Calculated properties

[a mean-field microkinetic model on optB88-vdW//rev-vdW-DF2 (worse than guessing on published processes)] thermal ALD of RuAl on Al-terminated RuAl(100) from Ru(Me-amd)2(CO)2, then AlCl3, then H2, doses: 10 Pa for 2 s then 100 Pa for 10 s then 100 Pa for 10 s, with 5 s purges, Me-amd: N,N'-dimethylacetamidinate (remark: this model missed its lab check; depends on steps whose barriers are unknown; growth from the precursor alone may be false; the precursor already loosens a ligand as it lands; the model has no sink for the precursor's carbon, so any that stays limits growth; self-limited growth, off the film's composition, with solid C favoured; not yet steady): net Al GPC at 400 °C = 0.00 atoms/nm², net Ru GPC at 400 °C = 0.61 atoms/nm²
[HISS] V_O near the a-HfO2/a-InGaZnO4 interface, 0.8 Å into the amorphous HfO2 from interface 1, at a site bonded to 1 Ga + 2 Hf + 1 Zn, Fermi level at the VBM of amorphous InGaZnO4, against O2 molecules (remark: one site in one model; includes a wider rearrangement of the stack; not converged with the cell's size; not checked against measurements): ΔE_f, charge state +1 = 0.10 eV, ΔE_f, charge state 0 = 4.13 eV
[rev-vdW-DF2] CCHCHCC adsorbed on the Al/Co-terminated CoAl(110) surface (remark: this method missed its lab check): E_form using CH4 gas and H2 gas as references = 5.80 eV
[hybrid DFT (HSE06)] near-interface O interstitial in SiO2/Si(110), 0.3 Å into Si from interface 1, 3 Si bonds at q = +2, 2 Si bonds at q = 0 (remark: one site in one model; a metastable level; its depth differs with its charge; this method missed its lab check; includes rebonding): ΔQ = (Σ m_i ΔR_i²)^½ between charge states +2 and +1 = 5.7 amu^½ Å
[r2SCAN with HSE06 band edges] o-HfO2 (Pca21), P in an interstitial position (remark: a lower state may be missing; the host's gap may be too narrow): charge-state transition level (3+/+) referenced to the VBM = 3.44 eV, charge-state transition level (3+/+) under the CBM = 2.64 eV, charge-state transition level (+/−) referenced to the VBM = 3.73 eV, charge-state transition level (+/−) under the CBM = 2.35 eV, charge-state transition level (−/3−) referenced to the VBM = 4.22 eV, charge-state transition level (−/3−) under the CBM = 1.87 eV
[RPBE] cubic IrAl (Pm-3m), native Ir interstitial (remark: the same calculation in r2SCAN missed its lab check on diffusion in compounds): E_mig = 0.42 eV
[r2SCAN+rVV10] clean Si(001)-(2×1) apart from the reaction site, reaction SiH2* → SiH* + H* (decomposition of an adsorbed fragment; the group's H moves to a surface Si atom that is two bonds from its site) bridging the two atoms of one dimer (Ge and Ge), lateral cell area of 2.36 nm² (remark: not checked against measurements; the path was followed in a higher electronic state): net energy change on reaction, ΔE = -0.01 eV
[B2GP-PLYP-D3(BJ)//ωB97X-D3(BJ)] reaction Nb(SH)4(g) + e⁻ → Nb(SH)3(g) + SH⁻(g) (remark: not checked against measurements): 0 K thermochemical limit for the reaction = 1.44 eV
[hybrid DFT (HSE06)] α-Si3N4, Si-site B, Wyckoff 6c, CN = 4 (N), d_avg = 1.73 Å (remark: the host's gap may be too narrow; not checked against measurements): charge-state transition level (0/−) referenced to the VBM = 0.90 eV, charge-state transition level (0/−) under the CBM = 5.23 eV
[LAK on r2SCAN geometries] amorphous InGaZnO4, O atom (bonded to 3 In and 1 Zn; 3.48 Å from the defect) at an O vacancy holding one H (charge -1; as H on metal; the missing O was bonded to 3 In and 1 Ga; nearest metals In at 1.6 Å, In at 1.8 Å, In at 2.2 Å, Zn at 3.5 Å and Ga at 3.6 Å) (remark: such values missed their lab check; a learned potential made the glass; metals trap two of the electrons, and in HSE06 such forms are almost never as stable as charge +1): ¹⁷O quadrupole coupling constant (C_Q) = 1.73 MHz
[ωB97M-V//ωB97X-D3(BJ)] gaseous VBr2, name: vanadium dibromide (remark: not checked against measurements): vertical ionization energy = 9.36 eV, adiabatic ionization energy = 9.02 eV, vertical EA = 1.61 eV, adiabatic EA = 1.78 eV, negative-ion vertical detachment energy = 1.97 eV
[LAK on r2SCAN geometries] amorphous Ga-Zn oxide (Ga:Zn = 5:1), Ga atom (neighbours O at 1.82, 1.85, 1.92, 1.98 and 2.20 Å; nearest metal Ga at 2.73 Å; 3.27 Å from the defect) at an O vacancy holding one H (charge 0; as H on metal; the missing O was bonded to 2 Ga and 2 Zn; nearest metals Zn at 1.8 Å, Ga at 1.9 Å, Zn at 2.2 Å, Ga at 2.3 Å and Ga at 3.2 Å) (remark: not checked against measurements; a learned potential made the glass; the isotropic part lacks core polarization; this form is never the stable one in HSE06): ⁶⁹Ga isotropic hyperfine coupling constant = -47.8 MHz, ⁶⁹Ga principal HFCC (smallest in magnitude) = -46.3 MHz, intermediate-magnitude principal component of the gallium-69 hyperfine interaction = -47.1 MHz, largest-magnitude principal component of the gallium-69 hyperfine interaction = -50.2 MHz
[DFT (r2SCAN)] In-Ga-Zn oxide (amorphous, 1:3:2 metal atomic ratio), O atom (bonded to 1 In, 1 Ga and 2 Zn; 2.87 Å from the defect) at interstitial H (charge +1; as a hydroxyl; nearest metals Zn at 2.4 Å, Zn at 2.5 Å, In at 2.6 Å, Zn at 2.7 Å and Zn at 3.0 Å) (remark: such values missed their lab check; a learned potential made the glass): ¹⁷O quadrupole coupling constant (C_Q) = 2.60 MHz, quadrupolar asymmetry = 0.89
[DFT (r2SCAN)] amorphous oxide of In and Zn in the atomic ratio 1:3, Zn atom (bonded to 4 O; 2.14 Å from the defect) at interstitial H (charge +1; as a hydroxyl; nearest metals Zn at 2.1 Å, Zn at 2.4 Å, In at 2.6 Å, In at 2.7 Å and Zn at 2.7 Å) (remark: such values missed their lab check; a learned potential made the glass; includes a lasting rearrangement of the glass): ⁶⁷Zn NQCC (C_Q) = -27.1 MHz, quadrupolar asymmetry = 0.60
[hybrid DFT (HSE06)] near-interface N dangling bond with mixed back bonds (two Si, one Al) for Si3N4 on polar-oriented Al0.25Ga0.75N, 1.2 Å into the amorphous Si3N4 from interface 1, the metal face, (0001), of Al0.25Ga0.75N against Si3N4, total charge 0, reaction: N-H + H′2 → N-H′ + HH′ (remark: one path at one site in one model; an end point may not be fully relaxed; the path dips below its end; not checked against measurements): reaction energy, ΔE = 0.00 eV
[r2SCAN molecular dynamics] initially bare Ru(0001), then modified (added Cl: 7.9 per nm²), recoil ejection of Cl from the surface, kick along the outward normal to the Cl atom, which has 3 Cl-Ru bonds to the surface and is outermost, 0.76 nm² cell at 0 K, one trajectory after a recoil of 3.513 eV: site-projected magnetic moment of the Cl (atomic spheres) at 13.79 fs = 0.00 Bohr magnetons, site-projected magnetic moment of the Cl (atomic spheres) at 26.2 fs = 0.00 Bohr magnetons, site-projected magnetic moment of the Cl (atomic spheres) at 44.26 fs = 0.00 Bohr magnetons, site-projected magnetic moment of the Cl (atomic spheres) at 66.78 fs = 0.00 Bohr magnetons, site-projected magnetic moment of the Cl (atomic spheres) at 88.73 fs = 0.35 Bohr magnetons
[CCSD(T)//PBE0-D3(BJ)] gas-phase reaction TaCl4(NiPr2) → TaCl4(NHiPr) + propene (remark: not checked against measurements): ΔH_298K for the reaction = 69.2 kJ mol⁻¹
[HISS] interstitial H near the interface of pseudomorphic Al0.25Ga0.75N on GaN(0001), 5.2 Å into the Al0.25Ga0.75N from interface 2, the N face, (000-1), of GaN against Al0.25Ga0.75N, bonded to 1 Ga + 1 N at charge +1, bonded to 3 Ga at charge -1, Fermi level at the VBM of GaN, against H2 molecules (remark: one site in one model; not checked against measurements): ΔE_f, charge state +1 = -1.06 eV, ΔE_f, charge state 0 = 3.11 eV, ΔE_f, charge state -1 = 5.38 eV
[r2SCAN+rVV10] clean (110) surface of AlAs, reaction Zn (adatom) + Al (top layer) → Zn (top layer) + Al (adatom) (an adatom's exchange into the top layer), lateral cell area of 1.36 nm² (remark: not checked against measurements): activation energy = 1.56 eV, reverse activation energy = 0.69 eV
[r2SCAN+rVV10] chlorine occupying one sulfur site in a single layer of 2H-WS2 in vacuum with both in-plane lattice constants reduced by 2% (remark: such values missed their lab check): charge-state transition level (+/0) referenced to the VBM = 1.31 eV, charge-state transition level (+/0) under the CBM = 0.79 eV, charge-state transition energy E(+1/0) on the absolute vacuum scale = -4.55 eV, charge-state transition level (0/−) referenced to the VBM = 2.02 eV, charge-state transition level (0/−) under the CBM = 0.09 eV, charge-state transition energy E(0/-1) on the absolute vacuum scale = -3.85 eV
[r2SCAN ΔSCF on r2SCAN+rVV10 geometries] α-cristobalite SiO2(101) surface with 4.9 single silanol groups per nm², C atom (in C8H19HfN2; bonded to 3 H and C; one of 4 alike) of the adsorbed product of the step O-Hf(NEt2)3* → O-Hf(NEt2)(NEtCHMe)* + HNEt2 (earlier: Hf(NEt2)4 binds at O-H and loses NEt2 as HNEt2), coverage 0.61 × 10¹⁴ cm⁻² (remark: not checked against measurements; the product may have lower forms): core-level C 1s binding-energy shift (relative to C bonded to 3 H and C in gaseous Hf(NEt2)4) = -0.13 eV, initial-state part of the C 1s shift (relative to C bonded to 3 H and C in gaseous Hf(NEt2)4) = 0.15 eV, final-state (screening) part of the C 1s shift (relative to C bonded to 3 H and C in gaseous Hf(NEt2)4) = -0.28 eV
[ωB97M-V on a saddle from the learned potential OrbMol-v2] gas-phase silylation reaction RhCl3 + SiH4 → Rh(SiH3)Cl2 + HCl (remark: not checked against measurements; DFT didn't confirm this saddle; a ground state's spin is unsure): electronic energy of the transition structure in step 1 of the 2-step singlet mechanism referenced to the isolated reactants = -66.8 kJ mol⁻¹, electronic energy of the transition structure in step 2 of the 2-step singlet mechanism referenced to the isolated reactants = -87.9 kJ mol⁻¹
[optB88-vdW//rev-vdW-DF2] TaH(ads) + H(ads) → Ta(ads) + H2(ads) on Si-terminated TaSi2(10-12) (remark: the same calculation in rev-vdW-DF2 missed its lab check; the surface itself rearranges): reaction barrier referenced to the separately adsorbed reactants = 1.22 eV
[HSE06 on r2SCAN+rVV10 geometries] 3-layer stack of BN in Ab Bc Cb stacking, stacking listed bottom to top, anions in uppercase (remark: not checked against measurements): change in average atomic-site electrostatic potential from layer 1 to layer 2 (numbered from the bottom up) = 130.2 mV, change in average atomic-site electrostatic potential from layer 2 to layer 3 (numbered from the bottom up) = -17.4 mV